Simulation summary

Q: What does PET-OMat-S (machine-learned potential) give for Y2Sc3Al3N8 (Pmm2)?
A: The maximum zone-centre vibrational frequency of the computational cell is 711.9 cm^-1.

Task: estimate the r²SCAN result for Nb3MoCN2 (I4mm).
Answer: density of states N(E) averaged over approximately E$_{F}$ ± 0.2 eV 0.510 states/eV per atom

Q: What does LAK give for a sheet of InGaSSe (remark: doubtful)?
A: The E$_{vac}$ − E$_{CBM}$ is 3.4 eV.

Task: estimate the PBE result for MgCdZn$_{2}$O$_{4}$ (P3m1, no. 156).
Answer: calculated HOMO-LUMO gap 0.128 eV

Q: What does MS2 give for a (010) slab of TaWGeSi$_{3}$ (Amm2, no. 38) (6.9 Å film)?
A: The density of states N(E) averaged over approximately E$_{F}$ ± 0.2 eV is 0.667 states/eV per atom.

Task: estimate the rev-vdW-DF2 result for a two-dimensional (2D) nanosheet of Ge$_{2}$C$_{3}$ (R3m, no. 160) (1 layer).
Answer: mean NN distance 1.806 angstrom, thickness between the outermost atoms 12.12 angstrom and lattice parameter a 2.910 angstrom

Q: What does PBE give for a (010) slab of NbW (Cmme, no. 67) (6.8 Å film)?
A: The density of states N(E) averaged over approximately E$_{F}$ ± 0.2 eV is 0.983 states/eV per atom.

Q: What does LDA give for a Se-for-C substitution (site 3 of 3) in Zr$_{4}$MoC$_{5}$ (R$\bar{3}$m, no. 166) (20% Se)?
A: The density of states N(E) averaged over approximately E$_{F}$ ± 0.4 eV is 0.456 states/eV per atom.

Task: estimate the HSE06@PBE result for a (11$\bar{2}$0) slab of GeSi$_{3}$ (P3m1, no. 156) (5.8 Å film, hydrogen-capped).
Answer: E$_{vac}$ − E$_{CBM}$ 2.7 eV

Task: estimate the optB88-vdW result for a (101) slab of SrNi$_{2}$Ge$_{2}$ (I4/mmm, no. 139) (7.7 Å film).
Answer: density of states N(E) averaged over approximately E$_{F}$ ± 0.2 eV 0.578 states/eV per atom

Q: What does PBE give for wurtzite AlN?
A: The lattice parameter a is 3.130 angstrom, the c-axis lattice parameter is 5.018 angstrom, the ρ$_{calc}$ is 3.197 g/cm³, the mean NN distance is 1.903 angstrom and the shortest interatomic contact is 1.903 angstrom.
When it is measured, a = 3.112, c = 4.982 Å (300 K) and the density is 3.25 g/cm³ (wurtzite, 300 K).

Q: What does HSE06@PBE give for a (100) slab of SiGeN$_{2}$O (P2$_{1}$, no. 4) (4.8 Å film)?
A: The calculated direct band gap is 4.080 eV.

Q: What does PET-MAD-S 1.6 (machine-learned potential) give for CsRbCd$_{2}$F$_{6}$ (Fm$\bar{3}$m, no. 225)?
A: The V/N is 18 Å^3/atom.

Task: estimate the SevenNet-l3i5 (machine-learned potential) result for GaAlN$_{2}$ (P3m1, no. 156).
Answer: heat of formation -1.0 eV/atom

Task: estimate the PBEsol result for the (11-20) surface of ferroelectric LiTaO3 (R3c) (10.3 Å film).
Answer: ionization potential (IP) 6.8 eV

Q: What does PBE give for a neutral vacancy on the Pb sublattice in PbMoO$_{4}$ (C2/c, no. 15) (24-atom cell)?
A: The calculated max. energy gap near E$_{F}$ is 1.757 eV and the calculated HOMO-LUMO gap is 0.450 eV.